We ran PET-OMat-S (machine-learned potential) on RuPd2Pt6 (Immm) and found that its shear modulus (VRH average) is 63.05 GPa, its E_Hill is 172.7 GPa, its maximum phonon frequency at Γ (simulation cell) is 180.6 1/cm, its mixing enthalpy with respect to I4/mmm RuPt8 and I4/mmm RuPd8 is -15.94 meV/atom, its Poisson's ratio ν_H in the Hill approximation is 0.370 and its longitudinal wave velocity of the polycrystalline aggregate is 4.133 km/s. We ran PBEsol on rocksalt LaN and found that its shear modulus (VRH average) is 68.86 GPa, its E_Hill is 175.6 GPa, its c11 is 220.5 GPa, its c12 is 84.87 GPa, its c44 is 69.57 GPa and its Poisson's ratio ν_H in the Hill approximation is 0.275. We ran PET-OMat-S (machine-learned potential) on Nb6Mo5Cu (Immm) and found that its shear modulus (VRH average) is 63.27 GPa, its E_Hill is 171.6 GPa, its Poisson's ratio ν_H in the Hill approximation is 0.356, its longitudinal wave velocity of the polycrystalline aggregate is 5.578 km/s, its transverse sound velocity v_t of the polycrystalline aggregate is 2.636 km/s and its Debye temperature (elastic) is 345.3 K. When RuPt4Pd3 (I4/mmm) is calculated with MACE-MPA-0 (machine-learned potential), the shear modulus (VRH average) is 77.35 GPa, the E_Hill is 207.8 GPa, the c11 is 288.1 GPa, the c12 is 189.7 GPa, the c13 is 187.1 GPa and the c33 is 282.4 GPa. When HfPdGe (Pnma) is calculated with PET-OMat-S+D3(BJ) (machine-learned potential), the shear modulus (VRH average) is 77.00 GPa, the E_Hill is 200.0 GPa, the maximum phonon frequency at Γ (simulation cell) is 253.7 1/cm, the Poisson's ratio ν_H in the Hill approximation is 0.298, the longitudinal wave velocity of the polycrystalline aggregate is 4.727 km/s and the transverse sound velocity v_t of the polycrystalline aggregate is 2.534 km/s. When MgCd2ZnS3Te (Pm) is calculated with LDA, the shear modulus (VRH average) is 16.35 GPa, the E_Hill is 45.25 GPa, the maximum phonon frequency at Γ (simulation cell) is 346.0 1/cm, the Poisson's ratio ν_H in the Hill approximation is 0.384, the longitudinal wave velocity of the polycrystalline aggregate is 4.324 km/s and the transverse sound velocity v_t of the polycrystalline aggregate is 1.877 km/s. We ran EAM (force field) on FeCu2Pt2Pd4 (Imm2) and found that its shear modulus (VRH average) is 59.57 GPa, its E_Hill is 162.2 GPa, its maximum phonon frequency at Γ (simulation cell) is 222.3 1/cm, its mixing enthalpy with respect to I4/mmm FePt4Pd4 and I4/mmm FeCu4Pd4 is -20.60 meV/atom, its Poisson's ratio ν_H in the Hill approximation is 0.361 and its longitudinal wave velocity of the polycrystalline aggregate is 4.495 km/s. When Al9Ni4Pt2 (R3) is calculated with MACE-MPA-0 (machine-learned potential), the shear modulus (VRH average) is 78.78 GPa, the E_Hill is 200.3 GPa, the maximum phonon frequency at Γ (simulation cell) is 383.4 1/cm, the mixing enthalpy with respect to P-3m1 Al3Ni2 and P-3m1 Al3Pt2 is 14.19 meV/atom, the Poisson's ratio ν_H in the Hill approximation is 0.271 and the longitudinal wave velocity of the polycrystalline aggregate is 6.199 km/s. When RbLiZnSe2 (I-4m2) is calculated with PBEsol, the shear modulus (VRH average) is 17.97 GPa, the E_Hill is 44.62 GPa, the c11 is 69.19 GPa, the c12 is 9.71 GPa, the c13 is 15.16 GPa and the c33 is 44.06 GPa. When Be2SnSiSb4 (I-4) is calculated with PBEsol, the shear modulus (VRH average) is 34.63 GPa, the E_Hill is 86.26 GPa, the c11 is 90.78 GPa, the c12 is 40.95 GPa, the c13 is 38.84 GPa and the c33 is 89.56 GPa. When Ni3AgSn2Sb (Cm) is calculated with MACE-MPA-0 (machine-learned potential), the shear modulus (VRH average) is 33.24 GPa, the E_Hill is 88.56 GPa, the Poisson's ratio ν_H in the Hill approximation is 0.332, the longitudinal wave velocity of the polycrystalline aggregate is 3.925 km/s, the transverse sound velocity v_t of the polycrystalline aggregate is 1.967 km/s and the Debye temperature (elastic) is 251.8 K. We ran PBEsol on Na3GaH6 (Fm-3m) and found that its shear modulus (VRH average) is 8.28 GPa, its E_Hill is 22.82 GPa, its c11 is 45.12 GPa, its c12 is 24.37 GPa, its c44 is 7.11 GPa and its maximum phonon frequency at Γ (simulation cell) is 1640 1/cm. When Cu4Zn2Si2TeSe7 (P1) is calculated with PET-OMAD-S (machine-learned potential), the shear modulus (VRH average) is 28.28 GPa, the E_Hill is 74.47 GPa, the maximum phonon frequency at Γ (simulation cell) is 408.4 1/cm, the mixing enthalpy with respect to P1 Cu2ZnSiTe4 and P1 Cu2ZnSiSe4 is 6.945 meV/atom, the Poisson's ratio ν_H in the Hill approximation is 0.317 and the longitudinal wave velocity of the polycrystalline aggregate is 4.400 km/s. We ran PET-OMAD-S+D3(BJ) (machine-learned potential) on ordered WS1.5Te0.5 (C2/m) and found that its shear modulus (VRH average) is 38.38 GPa, its E_Hill is 98.43 GPa and its Poisson's ratio ν_H in the Hill approximation is 0.282. We ran PET-MAD-S 1.6 (machine-learned potential) on MgPdAuZn5 (C2/m) and found that its shear modulus (VRH average) is 31.03 GPa, its E_Hill is 83.12 GPa, its maximum phonon frequency at Γ (simulation cell) is 330.2 1/cm, its mixing enthalpy with respect to Immm MgPd2Zn5 and Immm MgAu2Zn5 is 0.284 meV/atom, its Poisson's ratio ν_H in the Hill approximation is 0.339 and its longitudinal wave velocity of the polycrystalline aggregate is 3.816 km/s. When Ti4Pd3Pt (Fmm2) is calculated with EAM (force field), the shear modulus (VRH average) is 34.88 GPa, the E_Hill is 96.85 GPa, the maximum phonon frequency at Γ (simulation cell) is 277.5 1/cm, the mixing enthalpy with respect to Pmma TiPt and Pmma TiPd is 11.74 meV/atom, the Poisson's ratio ν_H in the Hill approximation is 0.388 and the longitudinal wave velocity of the polycrystalline aggregate is 4.639 km/s. When MgPt4Zn2Ge (P4/mmm) is calculated with PET-OMat-S (machine-learned potential), the shear modulus (VRH average) is 51.57 GPa, the E_Hill is 139.1 GPa, the c11 is 205.2 GPa, the c12 is 125.5 GPa, the c13 is 126.5 GPa and the c33 is 208.2 GPa. When Zr2Ta2MoC5 (Imm2) is calculated with PET-OMat-S (machine-learned potential), the shear modulus (VRH average) is 176.8 GPa, the E_Hill is 437.4 GPa, the Poisson's ratio ν_H in the Hill approximation is 0.237, the longitudinal wave velocity of the polycrystalline aggregate is 7.175 km/s, the transverse sound velocity v_t of the polycrystalline aggregate is 4.215 km/s and the Debye temperature (elastic) is 613.0 K. We ran PET-OMAD-S (machine-learned potential) on MgAl2Nb6C3 (Cm) and found that its shear modulus (VRH average) is 91.85 GPa, its E_Hill is 228.1 GPa, its maximum phonon frequency at Γ (simulation cell) is 669.8 1/cm, its mixing enthalpy with respect to R3m MgNb2C and R3m AlNb2C is 5.422 meV/atom, its Poisson's ratio ν_H in the Hill approximation is 0.241 and its longitudinal wave velocity of the polycrystalline aggregate is 6.527 km/s. We ran SevenNet-l3i5 (machine-learned potential) on Sc2SbS (R-3m) and found that its shear modulus (VRH average) is 33.58 GPa, its E_Hill is 89.52 GPa, its c11 is 129.6 GPa, its c12 is 56.64 GPa, its c13 is 76.88 GPa and its c33 is 125.3 GPa. We ran Stillinger-Weber (force field) on Cd2Hg2STe3 (R3m) and found that its shear modulus (VRH average) is 19.12 GPa, its E_Hill is 50.54 GPa, its c11 is 76.07 GPa, its c12 is 35.70 GPa, its c13 is 31.31 GPa and its c33 is 77.04 GPa. We ran MACE-MPA-0 (machine-learned potential) on La2FeGaC (P4/mmm) and found that its shear modulus (VRH average) is 31.10 GPa, its E_Hill is 81.84 GPa, its c11 is 125.5 GPa, its c12 is 42.10 GPa, its c13 is 36.01 GPa and its c33 is 197.8 GPa. When TiV3 (P4/nmm) is calculated with MEAM (force field), the shear modulus (VRH average) is 83.93 GPa, the E_Hill is 211.2 GPa, the c11 is 268.6 GPa, the c12 is 78.64 GPa, the c13 is 83.88 GPa and the c33 is 281.9 GPa. When V6AlFeN2 (Amm2) is calculated with MACE-MPA-0 (machine-learned potential), the shear modulus (VRH average) is 61.40 GPa, the E_Hill is 165.0 GPa, the maximum phonon frequency at Γ (simulation cell) is 527.8 1/cm, the mixing enthalpy with respect to Cmcm V3FeN and Cmcm V3AlN is 25.37 meV/atom, the Poisson's ratio ν_H in the Hill approximation is 0.343 and the longitudinal wave velocity of the polycrystalline aggregate is 6.583 km/s.